With r2SCAN, we obtain for tetragonal Pt3Al4 [P4/mmm] a hyperbolic bandwidth of 0.00 eV, a chroma C* of 16, a CIELAB lightness of 80, an a* of 5, a b* of 15 and a lowest plasma energy ħω_p over all polarisations of 6.48 eV. Calculations on Ta3Ga2 [P4/mbm] with r2SCAN+rVV10 yield a hyperbolic bandwidth of 0.00 eV, a chroma C* of 2, a CIELAB lightness of 75, an a* of 1, a b* of 2 and a lowest plasma energy ħω_p over all polarisations of 3.28 eV. With r2SCAN, we obtain for TiNbS4 [P2/m] a hyperbolic bandwidth of 0.34 eV, a chroma C* of 20, a CIELAB lightness of 66, an a* of -1, a b* of 20 and a lowest plasma energy ħω_p over all polarisations of 1.03 eV. Calculations on tetragonal SrCu3Si [P4/nmm] with r2SCAN yield a hyperbolic bandwidth of 0.00 eV, a chroma C* of 6, a CIELAB lightness of 82, an a* of -3, a b* of 6 and a lowest plasma energy ħω_p over all polarisations of 4.73 eV. Calculations on Sr2CaAl3 [R-3m] with r2SCAN yield a hyperbolic bandwidth of 0.34 eV, a chroma C* of 6, a CIELAB lightness of 80, an a* of 4, a b* of 4 and a lowest plasma energy ħω_p over all polarisations of 1.16 eV. With r2SCAN, we obtain for SrCu [P63/mmc] a hyperbolic bandwidth of 0.00 eV, a chroma C* of 18, a CIELAB lightness of 84, an a* of 1, a b* of 18 and a lowest plasma energy ħω_p over all polarisations of 3.95 eV. Calculations on cubic Lu4PtTe4 [P-43m] with r2SCAN+rVV10 yield a hyperbolic bandwidth of 0.00 eV, a chroma C* of 13, a CIELAB lightness of 65, an a* of 9, a b* of 10 and a lowest plasma energy ħω_p over all polarisations of 3.69 eV. Calculations on cubic LuPt2 [Fd-3m] with r2SCAN yield a hyperbolic bandwidth of 0.00 eV, a chroma C* of 11, a CIELAB lightness of 81, an a* of -6, a b* of -9 and a lowest plasma energy ħω_p over all polarisations of 4.09 eV. With r2SCAN, we obtain for hexagonal Y3Cu2Si4 [P-62m] a hyperbolic bandwidth of 0.00 eV, a chroma C* of 2, a CIELAB lightness of 74, an a* of 1, a b* of 1 and a lowest plasma energy ħω_p over all polarisations of 3.34 eV. With r2SCAN, we obtain for cubic cobalt distannide (CoSn2) [Fm-3m] a hyperbolic bandwidth of 0.00 eV, a chroma C* of 16, a CIELAB lightness of 80, an a* of -5, a b* of 15 and a lowest plasma energy ħω_p over all polarisations of 5.32 eV. Calculations on tetragonal MgGaAl [I41/amd] with r2SCAN yield a hyperbolic bandwidth of 0.00 eV, a chroma C* of 2, a CIELAB lightness of 93, an a* of 1, a b* of -2 and a lowest plasma energy ħω_p over all polarisations of 8.34 eV. With r2SCAN, we obtain for orthorhombic ZrNbSi [Pnma] a hyperbolic bandwidth of 0.00 eV, a chroma C* of 4, a CIELAB lightness of 77, an a* of 0.00, a b* of 4 and a lowest plasma energy ħω_p over all polarisations of 2.57 eV. With r2SCAN, we obtain for CaBiI [I4/mmm] a hyperbolic bandwidth of 1.96 eV, a chroma C* of 36, a CIELAB lightness of 73, an a* of 22, a b* of 28 and a lowest plasma energy ħω_p over all polarisations of 0.39 eV. With r2SCAN+rVV10, we obtain for Zr2Ir [I4/mcm] a hyperbolic bandwidth of 0.00 eV, a chroma C* of 4, a CIELAB lightness of 79, an a* of -2, a b* of 3 and a lowest plasma energy ħω_p over all polarisations of 3.46 eV. Calculations on cubic LuGa3 [Pm-3m] with r2SCAN yield a hyperbolic bandwidth of 0.00 eV, a chroma C* of 2, a CIELAB lightness of 87, an a* of -1, a b* of -2 and a lowest plasma energy ħω_p over all polarisations of 7.45 eV. Calculations on orthorhombic ZrRhSi [Pnma] with r2SCAN yield a hyperbolic bandwidth of 0.00 eV, a chroma C* of 4, a CIELAB lightness of 76, an a* of 2, a b* of 3 and a lowest plasma energy ħω_p over all polarisations of 2.51 eV. With r2SCAN+rVV10, we obtain for hexagonal CsScCl3 [P63/mmc] a hyperbolic bandwidth of 1.40 eV. With r2SCAN, we obtain for cubic dizirconium carbide a hyperbolic bandwidth of 0.00 eV, a chroma C* of 18, a CIELAB lightness of 76, an a* of 2, a b* of 18 and a lowest plasma energy ħω_p over all polarisations of 2.89 eV. With r2SCAN, we obtain for LuMo6S8 [R-3] a hyperbolic bandwidth of 0.00 eV, a chroma C* of 7, a CIELAB lightness of 74, an a* of 0.00, a b* of 7 and a lowest plasma energy ħω_p over all polarisations of 0.99 eV. With r2SCAN+rVV10, we obtain for monoclinic Hg9O2 [C2/m] a hyperbolic bandwidth of 0.00 eV, a chroma C* of 5, a CIELAB lightness of 82, an a* of 2, a b* of 4 and a lowest plasma energy ħω_p over all polarisations of 1.69 eV. Calculations on hexagonal CaCuSb [P63/mmc] with r2SCAN+rVV10 yield a hyperbolic bandwidth of 0.00 eV, a chroma C* of 3, a CIELAB lightness of 79, an a* of -2, a b* of 1 and a solar-weighted absorptance of a planar surface of 54 %. Calculations on orthorhombic Lu3CuC4 [Immm] with r2SCAN yield a hyperbolic bandwidth of 0.00 eV, a chroma C* of 13, a CIELAB lightness of 70, an a* of -2, a b* of 13 and a lowest plasma energy ħω_p over all polarisations of 2.37 eV. Calculations on hexagonal CaGaSi [P-6m2] with r2SCAN yield a hyperbolic bandwidth of 0.13 eV, a chroma C* of 17, a CIELAB lightness of 66, an a* of -5, a b* of -16 and a lowest plasma energy ħω_p over all polarisations of 3.55 eV. With r2SCAN, we obtain for Ca2Pb5Sb [P4/mmm] a hyperbolic bandwidth of 0.00 eV, a chroma C* of 4, a CIELAB lightness of 92, an a* of -1, a b* of 4 and a lowest plasma energy ħω_p over all polarisations of 4.68 eV.